PET-MAD-S 1.6 (machine-learned potential) predicts that Rb₂KI₃ (space group P3̄m1, no. 164) has a c44 of 10.01 GPa, a Poisson's ratio from the Hill-averaged bulk and shear moduli of 0.249, a longitudinal sound speed in the polycrystalline material of 2.388 km/s, a transverse elastic wave velocity in the polycrystal of 1.381 km/s and an elastic Debye temperature θ_D of 125.2 K. PET-MAD-S 1.6 (machine-learned potential) gives HfIn₂ (space group P4/mmm, no. 123) a c44 of 20.83 GPa, a Poisson's ratio from the Hill-averaged bulk and shear moduli of 0.313, a longitudinal sound speed in the polycrystalline material of 3.489 km/s, a transverse elastic wave velocity in the polycrystal of 1.820 km/s and an elastic Debye temperature θ_D of 212.2 K. PET-OMat-S+D3(BJ) (machine-learned potential) predicts that In7NP3As3 (space group R3m) has a c44 of 24.28 GPa, a Poisson's ratio from the Hill-averaged bulk and shear moduli of 0.308, an empirically predicted hardness H_V of 4.163 GPa, a longitudinal sound speed in the polycrystalline material of 4.326 km/s, a transverse elastic wave velocity in the polycrystal of 2.278 km/s and an elastic Debye temperature θ_D of 258.1 K. DFT (PBEsol) gives HgZn2SeTe2 (space group P3m1) a c44 of 17.81 GPa, a Poisson's ratio from the Hill-averaged bulk and shear moduli of 0.327, a longitudinal sound speed in the polycrystalline material of 3.380 km/s, a transverse elastic wave velocity in the polycrystal of 1.715 km/s and an elastic Debye temperature θ_D of 188.3 K.